Calculated properties

TiNiAl2 (P3m1), (11-20) surface, 8.4 Å film by HISS (remark: doubtful: it includes the strain energy of another functional's geometry) -> specific surface energy 1.60 J m-2
(11-20) Mg2BiN surface (R-3m, rhombohedral), 4.9 Å film by PET-MAD-S 1.6 (machine-learned potential) -> specific surface energy 1.10 J m-2
(001) Ra2PdO3 surface (Immm, orthorhombic), 13.5 Å film by r²SCAN+SOC (remark: doubtful: it includes the strain energy of another functional's geometry) -> specific surface energy 0.42 J m-2
CaZn2P2 (P-3m1), (10-11) surface, 9.2 Å film by DFT (r2SCAN) -> specific surface energy 1.06 J m-2